Formula  Space group  Method  Remark  Energy of mixing ΔE$_{mix}$ (reference states: Ti$_3$Si and Cr$_3$Si, both in space group Pm$\bar{3}$n) [meV per atom]
Cr$_5$TiSi$_2$  P$\bar{4}$m2  MS1  doubtful: it includes the strain energy of another functional's geometry  7.707